{"compound": "half-Heusler CoTaSb", "method": "BLYP", "remark": "doubtful", "D(E) averaged from about 0.4 eV below to about 0.4 eV above EF [states/eV per atom]": 1.045}
{"compound": "Ru3Ni", "space_group": "Pmmm", "system": "(110) surface, 6.5 Å film", "method": "DFT (PBEsol)", "⟨dNN⟩ [angstrom]": 2.542, "separation of the film's two opposite outermost atomic planes [angstrom]": 4.204, "min. internuclear distance [angstrom]": 2.515}
{"compound": "Mg2Zn2S3Se", "space_group": "P3m1", "system": "(11-20) surface, 5.9 Å film", "method": "optB88-vdW", "E_vac − E_CBM [eV]": 3.22}
{"compound": "Mg8TeS3Se4", "space_group": "R-3m", "method": "PET-OMAD-S (machine-learned potential)", "Debye temperature (elastic) [K]": 403.0}
{"compound": "MoWSeTe3", "space_group": "P21/m", "method": "rev-vdW-DF2", "average volume per atom [Å3/atom]": 24.3}
{"compound": "cubic Laves phase V2Hf", "system": "neutral hafnium on the vanadium site, 24-atom supercell, V-rich conditions", "method": "r2SCAN meta-GGA", "formation energy E_f [eV]": 0.39}
{"compound": "zirconium dioxide", "space_group": "P42/nmc", "system": "(1 0 0) surface plane, 3.6 Å slab", "method": "DFT (PBEsol)", "calculated electronic band gap [eV]": 3.55, "experimental value": "bulk ZrO2 (tetragonal, P42/nmc): band gap = 5.8 eV"}
{"compound": "ilmenite-type lithium metaarsenate", "system": "phosphorus at the oxygen position, substitution level 1/24", "method": "r2SCAN meta-GGA", "net magnetic moment of the simulation cell (spin only) [Bohr magnetons]": 1, "largest local spin magnetic moment μ_spin [Bohr magnetons]": 0.401}
{"compound": "rocksalt sodium bromide", "system": "(1 1 0) surface plane, 8.4 Å slab", "method": "PET-MAD-S 1.6+D3(BJ) (machine-learned potential)", "specific surface energy [J/m²]": 0.42, "experimental value": "NaBr (Fm-3m): surface energy = 0.178 J/m² ((001) face, extrapolated to 0 K, cleavage or contact angle)"}
{"compound": "zincblende cadmium selenide", "system": "(1 1 0) surface plane, 8.7 Å slab", "method": "DFT (PBEsol)", "remark": "doubtful: it includes the strain energy of another functional's geometry", "specific surface energy [J/m²]": 0.33}
{"compound": "RbK5Cl6", "space_group": "C2/m", "system": "(010) surface, 13.4 Å film", "method": "SevenNet-l3i5 (machine-learned potential)", "specific surface energy [J/m²]": 0.25}
{"compound": "B3N2P", "space_group": "P3m1", "system": "(11-20) surface plane, 8.3 Å slab", "method": "DFT (PBEsol)", "D(E) averaged from about 0.2 eV below to about 0.2 eV above EF [states/eV per atom]": 0.042}
{"compound": "MgIn2HfO6", "space_group": "P-3m1", "system": "(11-20) surface, 5.2 Å film", "method": "PET-OMAD-S (machine-learned potential)", "specific surface energy [J/m²]": 1.03}
{"compound": "defect chalcopyrite zinc indium selenide", "system": "cadmium at the indium position (site 1 of 2), biaxial ε∥ = +0.75% on (001), 10% Cd", "method": "DFT (PBEsol)", "cell length a [angstrom]": 5.718, "c-axis lattice parameter [angstrom]": 11.34, "average distance from the impurity site to the 4 nearest atoms [angstrom]": 2.629, "atomic volume change ΔΩ/Ω0 [%]": -0.601}
{"compound": "NbHfCN", "space_group": "R3m", "system": "(11-20) surface plane, 9.4 Å slab", "method": "rev-vdW-DF2", "work function Φ [eV]": 3.67}
{"compound": "Ga8HfNa", "space_group": "C2/m", "system": "(0 1 0) surface plane, 6.7 Å slab", "method": "DFT (PBEsol)", "work function Φ [eV]": 4.03}
{"compound": "PtTe", "space_group": "R-3m", "method": "r2SCAN+rVV10", "D(E) averaged from about 0.4 eV below to about 0.4 eV above EF [states/eV per atom]": 0.434}
{"compound": "Mg2Li", "space_group": "P-3m1", "system": "(10-10) surface plane, 8.2 Å slab", "method": "DFT (PBEsol)", "specific surface energy [J/m²]": 0.65}
{"compound": "SbGaSe2Te", "space_group": "R3m", "method": "PBE+D4", "calculated electronic band gap [eV]": 0.00}
{"compound": "SnGe2S3Se3", "space_group": "P31m", "system": "two-dimensional (2D) nanosheet, 3-layer stack", "method": "HSE06@PBE", "remark": "doubtful: the smearing may have much effect on the result", "calculated direct gap Eg,dir [eV]": 1.157}
{"compound": "ordered Ge1.5Sn1.5N4", "space_group": "Pm", "method": "DFT (PBEsol)", "mean nearest-neighbour (NN) distance of tin for a coordination number of 4 [angstrom]": 2.022}
{"compound": "AlInCdO4", "space_group": "R3m", "system": "gallium at the aluminum position, substitution level 1/4", "method": "PBE0@PBE", "calculated widest gap in the density of states around EF [eV]": 3.090, "calculated HOMO-LUMO gap [eV]": 3.090}
{"compound": "AuMg", "system": "(110) film, about 9 Å thick, with Cu for the outermost Au", "method": "DFT (PBEsol)", "⟨dNN⟩ [angstrom]": 2.696, "geometric thickness (center to center of the outermost atoms) [angstrom]": 7.089, "nearest-neighbour separation between a substitutional atom and the host film [angstrom]": 2.663}
{"compound": "NbTaCN", "space_group": "R3m", "system": "(11-20) surface plane, 4.7 Å slab", "method": "DFT (PBE)", "work function Φ [eV]": 4.21}